| crystal | method | result |
|---|---|---|
| Ag(100)\|NiO\|NiO at −0.4% strain | Our DFT code (r2SCAN) | work function Φ 3.72 eV; ordering energy (ΔE_ord) 94.7 meV; thickness-integrated film stress 4.12 N/m; interface separation work (W_sep) 0.950 J m⁻² |
| Mo(100)\|MgO\|MnO at −0.5% strain | VASP (PBE+U) | work function Φ 2.28 eV; ordering energy (ΔE_ord) 8.72 meV; thickness-integrated film stress 2.43 N/m; interface separation work (W_sep) 2.20 J m⁻² |
| Ag(100)\|MgO\|MgO\|NiO at +1.5% strain | VASP (PBE+U) | work function Φ 3.71 eV; ordering energy (ΔE_ord) 42.3 meV; interface separation work (W_sep) 0.410 J m⁻² |
| Au(100)/MgO/MnO/MgO stack strained 1% in compression | Our DFT code (r2SCAN) | work function Φ 2.99 eV; ordering energy (ΔE_ord) -40.6 meV; thickness-integrated film stress -1.10 N/m; interface separation work (W_sep) 1.36 J m⁻² |
| Ag(100)\|MgO\|MnO\|NiO at −0.5% strain | VASP (PBE+U) | work function Φ 3.72 eV; ordering energy (ΔE_ord) 52.6 meV; interface separation work (W_sep) 0.432 J m⁻² |
| Pt/Co3/Rh1/Zn1 stack under −2% strain | Quantum ESPRESSO (ultrasoft) | work function Φ 4.58 eV; W_sep of the cap 5.00 J m⁻² |
| MnO/CaO/Mo(100) under 2% compressive strain | Our DFT code (r2SCAN) | work function Φ 2.86 eV; ordering energy (ΔE_ord) 21.5 meV; thickness-integrated film stress -9.39 N/m; interface separation work (W_sep) 1.80 J m⁻² |
| Ru/Co3/Cu1/Ag1 stack under +0.5% strain | Quantum ESPRESSO (ultrasoft) | work function Φ 4.62 eV; W_sep of the cap 3.83 J m⁻² |